DFT results

Within harmonic transition-state theory on RPBE//rev-vdW-DF2, the adsorbate reaction H₂* + O* ⟶ OH* + H* on the (111) surface of molybdenum is found to have a log10 of the forward rate constant in s⁻¹ at 200 °C, per site at unit coverages of 9.8, a log10 of the forward rate constant in s⁻¹ at 300 °C, per site at unit coverages of 10.3, a log10 of the forward rate constant in s⁻¹ at 400 °C, per site at unit coverages of 10.6 and a log10(k_rev/s⁻¹) at 300 °C, per site at unit coverages of 6.6.
Within rev-vdW-DF2, Al(acac)I adsorbed on Al/Rh-terminated RhAl(110) (acac: acetylacetonate) (remark: a pose with a barely broken bond is lower; some starts fell apart, so it may be short-lived) is found to have a minimum bond length from adsorbed-species aluminum to surface rhodium of 2.37 Å, a minimum bond length from adsorbed-species iodine to surface rhodium of 2.85 Å, a d_max(C-C) within the adsorbate of 1.49 Å, an intra-adsorbate Al–O bond length of 1.83 Å, an intra-adsorbate C–O bond length of 1.30 Å and an intra-adsorbate Al–I bond length of 2.70 Å.